DFT results

Compound  Case  Theory  Result
gaseous Hf(OMe)4(PH3)  name: tetramethoxo(phosphine)hafnium  ωB97X-D3(BJ)  shortest Hf-O distance (center to ligand) 1.935 Å; longest Hf-O distance (center to ligand) 1.981 Å; Hf-P distance 2.913 Å; smallest O-Hf-O angle 100 degrees; largest O-Hf-O angle 116 degrees; smallest O-Hf-P angle 70 degrees
gaseous Hf(OMe)4(NCMe)⁺  doublet, cation of: (acetonitrile)tetramethoxohafnium  ωB97X-D3(BJ)  shortest Hf-O distance (center to ligand) 1.906 Å; longest Hf-O distance (center to ligand) 2.270 Å; Hf-N distance 2.298 Å; smallest N-Hf-O angle 93 degrees; largest N-Hf-O angle 175 degrees; smallest O-Hf-O angle 82 degrees
gaseous HfO(OH)⁺  singlet, cation of: hydroxooxohafnium  ωB97X-D3(BJ)  shortest Hf-O distance (center to ligand) 1.712 Å; longest Hf-O distance (center to ligand) 1.880 Å; O-Hf-O angle 108 degrees